Computed values

According to r²SCAN, an O atom (bonded to 3 Ga; to 2 Ga without the defect; 3.09 Å from the defect) at interstitial H (charge -1; as a hydroxyl; nearest metals Ga at 2.4 Å, Ga at 2.5 Å, Ga at 2.8 Å, Ga at 3.0 Å and Ga at 3.0 Å) in non-crystalline Ga2O3 (remark: such values missed their lab check; a learned potential made the glass; metals trap two of the electrons; includes a lasting rearrangement of the glass) has a ¹⁷O NMR quadrupolar coupling parameter C_Q of 6.37 MHz and a quadrupolar asymmetry of 0.11.
According to HSE, Zr on Zn's site in MgZnO2 (Pmc21) (an ordered alloy, with the pure elements as reservoirs) (remark: a hybrid suits this metal reservoir poorly; not checked against measurements) has a defect formation energy at mid-gap of -4.88 eV, a favored charge state for the Fermi level at the gap center of 2 e and a defect formation energy at the valence band maximum (q = +2) of -8.75 eV.
According to DD-r2SCAN, a C–Na defect pair (C_Si–Na_i) in alpha-quartz silica (ground-state configuration in each charge state) (remark: not checked against measurements) has a relaxation volume of the defect with charge 0 of 8.3 Å³.
According to RPBE on rescaled r2SCAN geometries, cleavage through a sheet of Co on Rh sites in the (111) plane of Rh (Fm-3m) (4.0 Co per nm² or 1 per 4 primitive cells of the plane, neutral cell, cut between atomic planes 2.19 Å apart) (remark: not checked against measurements) has a relaxed W_sep (total for the two surfaces) of 3.66 J/m^2.
According to r²SCAN, F on O's site in amorphous In-Zn oxide (In:Zn = 1:3) (at an O site originally bonded to Zn at 1.95 Å, Zn at 2.00 Å, Zn at 2.03 Å, In at 2.05 Å) (remark: a learned potential made the glass; not checked against measurements; one site in one model; includes a lasting rearrangement of the glass) has a Fermi level, counted upwards from the conduction band minimum, at which the ion takes two electrons and parts into a neutral O vacancy and a distant ion (charge +1) of 0.78 eV.
According to harmonic transition-state theory on RPBE//rev-vdW-DF2, the elementary step Hf(HCl)NCl3* → HfNCl3* + HCl* on HfN(100) with mixed Hf/N termination (remark: freeing the products takes more than this barrier; only an estimate, as no saddle converged; a reactant or product has no intact minimum) has a decadic logarithm of the forward rate coefficient in s⁻¹ at 200 °C of 11.1, a decadic logarithm of the forward rate coefficient in s⁻¹ at 300 °C of 11.3 and a decadic logarithm of the forward rate coefficient in s⁻¹ at 400 °C of 11.5.
At the rev-vdW-DF2 level, an ordered monolayer of the amine C18H39N (R-NH2 → RNH2*, R = octadecyl) on tetragonal W2N of β-Mo2N type, bare (001) surface (coverage 5.46 molecules nm⁻², 1 per surface cell) (remark: not checked against measurements) shows a substrate work function before coating of 4.23 eV.
At the r²SCAN level, interstitial O in amorphous Ga-Zn oxide (Ga:Zn = 5:1) (at a site where it rests at charge 0 as a peroxide ion, with O bonded to Ga at 1.98 Å, Zn at 2.02 Å, and O bonded to Ga at 1.89 Å, Zn at 2.06 Å) (remark: a learned potential made the glass; not checked against measurements, and a related check on crystals missed; a single hole may be bound too weakly; one site in one model) shows a charge-state transition level (-1/-2) under the CBM of 1.60 eV and a charge-state transition level (-1/-2) referenced to the VBM of 0.64 eV.